DFT results

When ZnMg5O6 (space group R3) is calculated with SevenNet-l3i5 (machine-learned potential) (remark: without LO-TO splitting), the highest-frequency Γ mode without LO–TO splitting is 526 cm^-1.